| Crystal | Symmetry | System | Functional | Remark | Isotropic ²⁹Si hyperfine coupling a [MHz] | Axial ²⁹Si hyperfine coupling b (A∥ = a + 2b) [MHz] |
|---|---|---|---|---|---|---|
| 4H-SiC | P63mc | O_{C}–O_{C} complex, 4H polytype, charge +1, spin 1/2, on the hexagonal site of C and the hexagonal site of C, about C1 symmetry, nucleus: Si with 3 C at 1.87 to 1.88 Å, with the most spin | PBEsol on HSE06 geometries | this charge is never the stable one; the isotropic part lacks core polarization | -256 | -41.1 |
| beta-Si3N4 | P63/m | Vac_{Si}–Vac_{N} complex, charge 0, spin 1/2, on the N site with 3 Si at a mean 1.73 Å, about Cs symmetry, nucleus: Si with 4 N at 1.71 to 1.75 Å, 1.71 Å from the atom with the most spin, mean of 2 alike | PBEsol on HSE06 geometries | the isotropic part lacks core polarization | 20.0 | -1.39 |
| Si | - | Li_{i}–Vac_{Si} complex, charge +1, spin 1, about Cs symmetry, nucleus: Si with 3 Si at 2.31 to 2.35 Å and 1 Li at 2.46 Å, with the most spin, mean of 2 alike | r2SCAN on HSE06 geometries | the isotropic part lacks core polarization | -53.2 | -23.1 |
| Si2N2O | Cmc21 | N on O's site next to a vacancy of O, charge 0, spin 1/2, about Cs symmetry, nucleus: Si with 3 N at 1.75 to 1.77 Å, 3.02 Å from the atom with the most spin, mean of 2 alike | DD-PBE0 on HSE06 geometries | the isotropic part lacks core polarization | 2.01 | -0.51 |
| low quartz (SiO2) | - | Vac_{Si}–As_{Si} complex, charge 0, spin 1/2, about C1 symmetry, nucleus: Si with 4 O at 1.60 to 1.61 Å, 4.13 Å from the atom with the most spin | DD-PBE0 on HSE06 geometries | the isotropic part lacks core polarization | -0.40 | -0.24 |
| zinc-blende SiGe | F-43m | interstitial Fe, an ordered alloy, charge 0, spin 1, about Td symmetry, nucleus: Si with 4 Ge at 2.40 Å, 9.9 Å from the atom with the most spin, mean of 12 alike | HSE06 hybrid DFT | the isotropic part lacks core polarization | 0.97 | 0.06 |
| monoclinic indium gallium zinc oxide (InGaZnO4) | P2/m | Vac_{Zn}–Si_{Ga} complex, Ga and Zn ordered in rows, charge 0, spin 1/2, about C1 symmetry, nucleus: Si with 4 O at 1.62 to 1.68 Å, part of the defect, 5.26 Å from the atom with the most spin | r2SCAN on HSE06 geometries | this charge is never the stable one; the isotropic part lacks core polarization | 0.03 | -0.11 |